Calculations on a bilayer of MoSSe (S-Mo-Se from the bottom) on WSe2 in AbA CaC stacking (sites lettered from the bottom, anions in capitals, strained to a common lattice) with rev-vdW-DF2 with spin-orbit coupling (remark: not checked against measurements) yield a VBM at K relative to the vacuum level above of -4.396 eV, a proportion of the valence-band-edge state localised in layer 1 from the bottom of 99 %, a proportion of the valence-band-edge state localised in layer 2 from the bottom of 1 %, a conduction band edge at K with respect to the vacuum level above the slab of -4.020 eV, a layer-resolved CBM weight (layer 1, numbered bottom to top) of 0.00 % and a layer-resolved CBM weight (layer 2, numbered bottom to top) of 100 %.
Calculations on an isolated pair of neutral Cu and Nb atoms (lowest electronic state found, relative to the separate atoms) with scalar-relativistic PBE0 (remark: not checked against measurements) yield a pair interaction energy at an interatomic distance of 1.3 Å of 27.83 eV, a pair interaction energy at an interatomic distance of 1.4 Å of 17.23 eV, a pair interaction energy at an interatomic distance of 1.5 Å of 10.56 eV, a pair interaction energy at an interatomic distance of 1.6 Å of 6.315 eV, a pair interaction energy at an interatomic distance of 1.8 Å of 1.750 eV and a pair interaction energy at an interatomic distance of 2 Å of -0.317 eV.